m-hafnium(IV) oxide, niobium substituting for hafnium adjacent to barium substituting for hafnium (NbHf–BaHf), charge -2, spin 1/2, about C1 symmetry, nucleus: O with 1 Hf at 1.99 Å, 1 Nb at 1.99 Å and 1 Ba at 2.55 Å, 1.99 Å from the atom with the most spin | PBEsol on HSE06 geometries (remark: the sign means little, as η is near 1) | oxygen-17 quadrupole coupling constant (QCC) -1.70 MHz
theta-aluminum(III) oxide, aluminum-site vacancy adjacent to hafnium substituting for aluminum (VAl–HfAl), charge 0, spin 1, on the Al site with 4 O at a mean 1.77 Å and the Al site with 4 O at a mean 1.77 Å, about Cs symmetry, nucleus: O with 2 Al at 1.79 to 1.89 Å, with the most spin, mean of 2 alike | r2SCAN on HSE06 geometries (remark: the ground state is unsure) | oxygen-17 quadrupole coupling constant (QCC) -13.1 MHz | ∫(ρ↑ − ρ↓) dV over the atom's Voronoi cell 0.777 electrons
monoclinic zirconium(IV) oxide, oxygen interstitial adjacent to hafnium substituting for zirconium (Oᵢ–Hf_Zr), charge +1, spin 1/2, about C1 symmetry, nucleus: O with 1 O at 1.37 Å, 2 Zr at 2.19 to 2.58 Å and 1 Hf at 2.81 Å, part of the defect and with the most spin | HSE06 (remark: this charge is never the stable one; the sign means little, as η is near 1) | oxygen-17 quadrupole coupling constant (QCC) 14.6 MHz | EFG asymmetry parameter η 0.93
β-gallium sesquioxide (C2/m), zinc substituting for gallium adjacent to magnesium substituting for gallium (ZnGa–MgGa), charge 0, spin 1, on the Ga site with 4 O at a mean 1.84 Å and the Ga site with 6 O at a mean 2.00 Å, about C1 symmetry, nucleus: O with 1 Ga at 1.89 Å, 1 Zn at 1.98 Å and 1 Mg at 2.07 Å, with the most spin | r2SCAN on HSE06 geometries (remark: the ground state is unsure) | oxygen-17 quadrupole coupling constant (QCC) -9.89 MHz | ∫(ρ↑ − ρ↓) dV over the atom's Voronoi cell 0.701 electrons
wurtzite ZnO (P63mc), Os on Zn's site, charge +3, spin 1/2, about Cs symmetry, nucleus: O with 1 Os at 2.02 Å and 3 Zn at 2.06 to 2.08 Å, 2.02 Å from the atom with the most spin | r2SCAN on HSE06 geometries | oxygen-17 quadrupole coupling constant (QCC) -3.63 MHz | ∫(ρ↑ − ρ↓) dV over the atom's Voronoi cell 0.058 electrons
magnesium monoxide (MgO), titanium substituting for magnesium adjacent to sodium substituting for magnesium (TiMg–NaMg), charge -1, spin 1, about C2v symmetry, nucleus: O with 4 Mg at 2.01 to 2.10 Å, 1 Ti at 2.13 Å and 1 Na at 2.23 Å, 2.13 Å from the atom with the most spin, mean of 2 alike | r2SCAN on HSE06 geometries | oxygen-17 quadrupole coupling constant (QCC) 0.74 MHz | ∫(ρ↑ − ρ↓) dV over the atom's Voronoi cell 0.033 electrons
HfZrO4 (Pc), S on O's site, polar orthorhombic phase, Hf and Zr in alternate (001) planes, charge +1, spin 1/2, on the O site with 2 Hf and 1 Zr at a mean 2.11 Å, about C1 symmetry, nucleus: O with 2 Hf at 2.15 to 2.25 Å and 2 Zr at 2.18 to 2.23 Å, 2.88 Å from the atom with the most spin | r2SCAN on HSE06 geometries (remark: this charge is never the stable one) | oxygen-17 quadrupole coupling constant (QCC) -1.63 MHz | ∫(ρ↑ − ρ↓) dV over the atom's Voronoi cell 0.021 electrons